## SnTiNi₄O₈ (space group No. 216)
MACE-MPA-0 (machine-learned potential) results
remark: not the ground state
V/N: 11.0 Å³/atom

## Heusler Ni₂MnSi
PBEsol results
magnetic moment per atom: 0.93 μB/atom

## Pb₃GeSSe₂Te, ultrathin sheet, uniaxial strain of -0.75% parallel to the shortest primitive vector
HSEsol results
remark: doubtful
electron affinity: 3.49 eV

## Sr2Zr2Se3Te3 (space group Amm2)
PBEsol results
formation energy per atom: -1.27 eV atom⁻¹

## Cu₈NiPt₃ (space group No. 47), -0.75% uniaxial strain parallel to [100]
MACE-MPA-0 (machine-learned potential) results
V/N: 12.9 Å³/atom

## LaBi3O8 (space group Cm)
r²SCAN results
effective mass of electrons: 1.72 m0

## AlGa₃P₂As₂ (space group No. 38)
PBE results
formation energy per atom: -0.42 eV atom⁻¹

## Mo₃WS₅Se₃ (space group No. 8), (100) in-plane biaxial strain of +0.75%
PET-MAD-S 1.6+D3(BJ) (machine-learned potential) results
strain energy per atom: 1.720 meV atom⁻¹
half-trace of the in-plane stress tensor (compression negative): 1.897 GPa

## FeMn2CGa (space group P4/mmm)
PBE results
theoretical density: 7.508 g/cm3
mean nearest-neighbor separation: 2.051 angstrom
unit-cell parameter a: 3.813 angstrom
cell parameter along the c axis: 3.764 angstrom
mean Ga-site bond distance (CN = 12): 2.685 angstrom

## titanium disulfide, ultrathin sheet
PET-MAD-S 1.6 (machine-learned potential) results
lowest optical-branch frequency at the BZ center (negative for an imaginary mode): 131.2 cm⁻¹

## cubic scandium nitride, under biaxial strain of +3% in the (001) plane, other dimensions fixed
PET-OMat-S (machine-learned potential) results
strain energy per atom: 27.92 meV atom⁻¹
half-trace of the in-plane stress tensor (compression negative): 11.93 GPa

## MoWSSe₃ (space group No. 156)
B3LYP results
calculated band-gap energy: 1.66 eV

## GaMg₆Sb (space group No. 25)
PBEsol results
V/N: 21.6 Å³/atom

## Hf5Si3 (space group P63/mcm)
PBE results
remark: doubtful: the average over energy may be far from the value at the Fermi level itself, and can even change the other way
D(E) averaged from about 0.4 eV below to about 0.4 eV above E_F: 0.477 states/eV per atom

## W₄S₇Se (space group No. 6)
PBE+D3(BJ) results
V/N: 17.7 Å³/atom

## InCu2BiSb2 (space group R3m)
PBE results
remark: doubtful
D(E) averaged from about 0.2 eV below to about 0.2 eV above E_F: 0.406 states/eV per atom

## InGaSe2 (space group P-6m2)
PBE+D3(BJ) results
Voigt–Reuss–Hill shear modulus: 16.37 GPa
VRH Young's modulus: 41.36 GPa
elastic stiffness c11: 75.55 GPa
elastic stiffness c12: 22.64 GPa
elastic stiffness c13: 11.31 GPa

## AlInO₃ (space group No. 160)
AM05 results
effective mass of electrons: 0.25 m0

## Pt₂P (space group No. 225)
PBEsol results
formation energy per atom: -0.26 eV atom⁻¹

## Al₂CuIr (space group No. 65)
SevenNet-l3i5 (machine-learned potential) results
formation energy per atom: -0.49 eV atom⁻¹

## germanium selenide, ultrathin sheet, in-plane ε_xx = ε_yy = -3%
PBE results
remark: without LO-TO splitting
top zone-centre optical mode: 217 cm⁻¹

## Ca₂OF₂ (space group No. 65), at 4.5 GPa
PBEsol results
V/N: 13.3 Å³/atom

## NbTaN₂ (space group No. 187)
PBEsol results
N(E_F): 0.187 states/eV per atom
Fermi-surface average of v_F: 4.656 10⁵ m/s

## MnGdSb₃ (space group No. 57)
PBE+U results
V/N: 24.2 Å³/atom